Calculated properties

* monolayer PtS2 on Sn(100): r2SCAN+rVV10 with HSE06 band edges (remark: this method failed a lab check: a barrier's change between two contacts, against spectra) electron injection barrier 0.725 eV, hole injection barrier 1.926 eV
* In0.1875Ga0.8125As0.4375P0.5625/Al0.1875Ga0.8125As on GaAs(110): HSE06 with spin–orbit coupling CBO (Al<sub>0.1875</sub>Ga<sub>0.8125</sub>As relative to In<sub>0.1875</sub>Ga<sub>0.8125</sub>As<sub>0.4375</sub>P<sub>0.5625</sub>) 0.054 eV, VBO (In<sub>0.1875</sub>Ga<sub>0.8125</sub>As<sub>0.4375</sub>P<sub>0.5625</sub> relative to Al<sub>0.1875</sub>Ga<sub>0.8125</sub>As) -0.125 eV, theoretical band gap of In<sub>0.1875</sub>Ga<sub>0.8125</sub>As<sub>0.4375</sub>P<sub>0.5625</sub> 1.606 eV, theoretical band gap of Al<sub>0.1875</sub>Ga<sub>0.8125</sub>As 1.534 eV
* Y<sub>2</sub>C<sub>3</sub> (100) on K<sub>2</sub>HgO<sub>2</sub> (001): r2SCAN+rVV10 (remark: this method failed a lab check: work of separation) work of separation 1.80 J/m²
* interface of GaSb with CdS<sub>0.4375</sub>Te<sub>0.5625</sub>, pseudomorphic on GaSb(110): HSE06 with spin–orbit coupling VBO (GaSb relative to CdS<sub>0.4375</sub>Te<sub>0.5625</sub>) 0.997 eV, theoretical band gap of GaSb 0.593 eV, theoretical band gap of CdS<sub>0.4375</sub>Te<sub>0.5625</sub> 1.251 eV
* ScIr in contact with GaAs (100): r²SCAN γ<sub>int</sub> 0.38 J/m²
* Pm-3m CsPbCl3(100) on Fd-3m Co3O4(100): r2SCAN+rVV10 with HSE06 band edges VBO (CsPbCl<sub>3</sub> relative to Co<sub>3</sub>O<sub>4</sub>) 2.17 eV
* 1L-phosphorene supported on Ti<sub>2</sub>CCl<sub>2</sub>: r2SCAN+rVV10 ideal work of separation (unrelaxed) 0.260 J/m², interfacial separation d<sub>int</sub> 3.446 Å, contact work function 4.654 eV, sheet-induced vacuum level shift 0.087 eV
* Ru<sub>2</sub>Si (100) on MgTi<sub>2</sub>O<sub>5</sub> (001): r2SCAN+rVV10 minimum interfacial distance 1.91 Å, interfacial dipole shift -0.06 eV